low-k organosilicate glass (SiCOH) with a 2:3 CH3:Si ratio (Si27C18O45H54 supercell), reaction Si-CH3 + HCl → Si-Cl + CH4 of one molecule with one Si-CH3 bond, scissile bond of 1.83 Å chosen to give a low-energy transition structure, attacked Si center bearing 3 O and 1 C, departing C bearing 3 H and 1 Si, angled 111°, 111° and 111° from that bond by r2SCAN+rVV10 (remark: this method missed its lab check on reaction energies; the glass is a bond-switching model) => reaction energy (from the free gas and the empty glass, with the by-product removed to the gas, negative if favourable) -0.97 eV
(benzene)(1,3-cyclohexadiene)ruthenium adsorbed on bare β-Mo2N(001), 0.69 intact molecules per nm² by r2SCAN+rVV10 (remark: partly dissociated, with a bond stretched by over 18%; the surface is metastable, as it has a lower form) => net Bader charge on the adsorbate -1.36 e, work function change on adsorption -0.31 eV